r2SCAN+rVV10 predicts that the reaction MoOF4 → MoOF3* + F* on clean ruthenium (0001) surface (in-plane cell area 1.01 nm²) (remark: not checked against measurements) has a reaction energy (from the separated reactants to the adsorbed products) of -2.63 eV.

optB88-vdW//rev-vdW-DF2 gives the reaction MoH2Cp2* → MoH2(cyclo[CCHCHCHCH])(Cp)* + H* on Mo(321) (remark: this method puts whole depositions too far uphill) a reaction energy (each species adsorbed separately) of -1.28 eV.